Calculated properties

With PBEsol, we obtain for a La-on-Ca substitution in CaPd₂Sb [Pnma] (1 in 8) an average DOS within approximately ±0.4 eV of the Fermi level of 0.328 states/eV per atom.

Calculations on Ag₃Sn [Pm3̄m] with PBEsol (remark: doubtful) yield an average DOS within approximately ±0.4 eV of the Fermi level of 0.283 states/eV per atom.

Calculations on Mn2Zr2CGe2 [I4/mmm] with PBEsol yield an average DOS within approximately ±0.4 eV of the Fermi level of 0.690 states/eV per atom, a spin polarization ratio near the Fermi energy of -7.35 % and a maximum spin magnetic moment on a single atom of 0.930 μ_B.

Calculations on a Hf-on-Lu substitution in AlLuPt [Pnma] (1 in 8) with HSE06 yield an average DOS within approximately ±0.4 eV of the Fermi level of 0.368 states/eV per atom.

Calculations on MgNiSi [Pnma] with LDA yield an average DOS within approximately ±0.4 eV of the Fermi level of 0.371 states/eV per atom.

With PBEsol, we obtain for a La-on-Ca substitution in calcium disilicide [I4₁/amd] (1 in 10) an average DOS within approximately ±0.4 eV of the Fermi level of 0.283 states/eV per atom.

Calculations on a neutral In vacancy defect (site 6 of 6) in Al₂In₆N₅P₃ [Cm] (32-atom cell) with r2SCAN+SOC yield an average DOS within approximately ±0.4 eV of the Fermi level of 0.341 states/eV per atom.

With r2SCAN, we obtain for Li substituting for In in In [I4/mmm] (1 in 32) an average DOS within approximately ±0.4 eV of the Fermi level of 0.409 states/eV per atom.

With PBEsol, we obtain for a neutral Sb-on-Si antisite in SbSi₂Te₃Y₆ [P1̄] (36-atom cell) an average DOS within approximately ±0.4 eV of the Fermi level of 0.274 states/eV per atom.

With AM05, we obtain for Ti3Mo [Fm-3m] an average DOS within approximately ±0.4 eV of the Fermi level of 1.841 states/eV per atom and a maximum spin magnetic moment on a single atom of 0.002 μ_B.

With r2SCAN, we obtain for TiVAl2 [P4/mmm] an average DOS within approximately ±0.4 eV of the Fermi level of 0.699 states/eV per atom.

With PBEsol, we obtain for Mo₅TaW₂ [I4/mmm] an average DOS within approximately ±0.4 eV of the Fermi level of 0.493 states/eV per atom.

Calculations on O₄VW [Pmn2₁] with r2SCAN yield an average DOS within approximately ±0.4 eV of the Fermi level of 0.310 states/eV per atom, a spin polarization ratio near the Fermi energy of 45.31 % and a maximum spin magnetic moment on a single atom of 1.467 μ_B.

Calculations on a neutral Al-on-Ni antisite (next to 8 Al, 5 Ni and 1 Ru) in Al₆CoNi₃Ru₂ [P4mm] (48-atom cell) with r2SCAN+rVV10 yield an average DOS within approximately ±0.4 eV of the Fermi level of 0.403 states/eV per atom.

Calculations on a Zr-on-Ti substitution (13-fold site) in CuMnTi₄ [P4/mmm] (1 in 16) with PBEsol yield an average DOS within approximately ±0.4 eV of the Fermi level of 1.284 states/eV per atom.

Calculations on a Zr-on-Sc substitution in CFe₂PSc [Cmcm] (1 in 6) with HISS yield an average DOS within approximately ±0.4 eV of the Fermi level of 0.267 states/eV per atom.